Simulation summary

## amorphous SiO2 with 4.1 OH per nm², reaction CF3COOH → O2CCF3* + H* (opening one of the surface's Si-O bonds), 1.45 nm² cell
r2SCAN+rVV10 results
remark: this method missed its lab check on barriers; a lower path may exist; one patch of a glass that a learned potential made; the slab has a lower form
activation barrier relative to the adsorbed state: 1.47 eV
E<sub>TS</sub> relative to the separated reactants: 0.45 eV

## Si(100)-(2×1), with one H on each dimer atom, reaction Si-H* + RuCp2 → Si-Ru(C5H5)* + CpH (RuCp2 = bis(cyclopentadienyl)ruthenium), 1.18 nm² cell
r2SCAN+rVV10 results
remark: this method missed its lab check on barriers
activation barrier relative to the adsorbed state: 1.82 eV
E<sub>TS</sub> relative to the separated reactants: 1.26 eV